First-principles data

r2SCAN, with independent particles predicts that ZnNi$_{2}$Hf in Fm$\bar{3}$m has an imaginary refractive index k of the film at 365 nm of 2.19 and a Re(ñ) of the film at 365 nm of 2.99.
r2SCAN, with independent particles predicts that Re$_{2}$WTi in Fm$\bar{3}$m has an imaginary refractive index k of the film at 365 nm of 2.97 and a Re(ñ) of the film at 365 nm of 3.92.
r2SCAN+rVV10 with the gap of HSE06, with independent particles predicts that AgCuLi$_{3}$NaSb$_{2}$ in Pmm2 has an imaginary refractive index k of the film at 365 nm of 2.26 and a Re(ñ) of the film at 365 nm of 4.00.
r2SCAN, with independent particles predicts that YGeSi in Cmcm has an imaginary refractive index k of the film at 365 nm of 2.36 and a Re(ñ) of the film at 365 nm of 2.54.
r2SCAN, with independent particles gives Nb$_{2}$TaO$_{3}$ in P4/mmm an imaginary refractive index k of the film at 365 nm of 2.44 and a Re(ñ) of the film at 365 nm of 1.85.
r2SCAN with the gap of HSE06, with independent particles gives IrRhSb$_{2}$Se$_{2}$ in P2$_{1}$ an imaginary refractive index k of the film at 365 nm of 2.58 and a Re(ñ) of the film at 365 nm of 3.90.
r2SCAN+rVV10 with the gap of HSE06, with independent particles predicts that ordered GeSb$_{0.25}$As$_{1.75}$ in Pmc2$_{1}$ has an imaginary refractive index k of the film at 365 nm of 2.40 and a Re(ñ) of the film at 365 nm of 4.14.
r2SCAN with the gap of HSE06, with independent particles gives Ba$_{3}$Sb$_{2}$As$_{2}$ in Fdd2 an imaginary refractive index k of the film at 365 nm of 1.43 and a Re(ñ) of the film at 365 nm of 2.95.
r2SCAN with the gap of HSE06, with independent particles gives Bi$_{2}$Sn$_{2}$Pt$_{2}$Ir$_{3}$Hf$_{4}$ScTe in Cm an imaginary refractive index k of the film at 365 nm of 2.55 and a Re(ñ) of the film at 365 nm of 4.08.
r2SCAN, with independent particles gives TaNb3N4 in P-6m2 an imaginary refractive index k of the film at 365 nm of 2.14 and a Re(ñ) of the film at 365 nm of 3.88.
r2SCAN+rVV10 with the gap of HSE06, with independent particles predicts that chalcopyrite CdSiSb$_{2}$ has an imaginary refractive index k of the film at 365 nm of 2.39 and a Re(ñ) of the film at 365 nm of 3.71.
r2SCAN+U with the gap of HSE06, with independent particles predicts that Ti$_{3}$Ba$_{3}$O$_{8}$ in P$\bar{1}$ has an imaginary refractive index k of the film at 365 nm of 0.11 and a Re(ñ) of the film at 365 nm of 2.08.
r2SCAN, with independent particles predicts that IrPtGa3 in P-4c2 has an imaginary refractive index k of the film at 365 nm of 2.52 and a Re(ñ) of the film at 365 nm of 3.47.
r2SCAN+rVV10, with independent particles gives Ru$_{3}$ThC in Pm$\bar{3}$m an imaginary refractive index k of the film at 365 nm of 2.04 and a Re(ñ) of the film at 365 nm of 3.82.
r2SCAN+U, with independent particles predicts that CaNi2PdO6 in Cmmm has an imaginary refractive index k of the film at 365 nm of 1.66 and a Re(ñ) of the film at 365 nm of 2.28.
r2SCAN with the gap of HSE06, with independent particles gives Bi$_{3}$Ir$_{3}$TiZr$_{2}$ in I$\bar{4}$m2 an imaginary refractive index k of the film at 365 nm of 2.95 and a Re(ñ) of the film at 365 nm of 3.82.
r2SCAN, with independent particles gives ReMoW$_{3}$C$_{5}$ in Pm an imaginary refractive index k of the film at 365 nm of 2.55 and a Re(ñ) of the film at 365 nm of 4.12.
r2SCAN, with independent particles predicts that ScHfIr2BiTe in I-4 has an imaginary refractive index k of the film at 365 nm of 2.23 and a Re(ñ) of the film at 365 nm of 3.68.
r2SCAN with the gap of HSE06, with independent particles predicts that Ir$_{2}$CoVTaMgSb$_{3}$ in Cc has an imaginary refractive index k of the film at 365 nm of 2.44 and a Re(ñ) of the film at 365 nm of 4.22.
r2SCAN+rVV10, with independent particles gives Ge$_{3}$TeSe$_{2}$ in P$\bar{3}$m1 an imaginary refractive index k of the film at 365 nm of 2.73 and a Re(ñ) of the film at 365 nm of 3.61.
r2SCAN+rVV10, with independent particles predicts that La$_{2}$Te$_{5}$ in Cmcm has an imaginary refractive index k of the film at 365 nm of 1.54 and a Re(ñ) of the film at 365 nm of 2.91.
r2SCAN, with independent particles gives Ni2Si in Pnma an imaginary refractive index k of the film at 365 nm of 1.99 and a Re(ñ) of the film at 365 nm of 2.26.
r2SCAN, with independent particles predicts that Al$_{2}$Sc$_{6}$N in Fm$\bar{3}$m has an imaginary refractive index k of the film at 365 nm of 1.79 and a Re(ñ) of the film at 365 nm of 1.80.
r2SCAN with the gap of HSE06, with independent particles predicts that CaLiSb in Pnma has an imaginary refractive index k of the film at 365 nm of 2.41 and a Re(ñ) of the film at 365 nm of 3.69.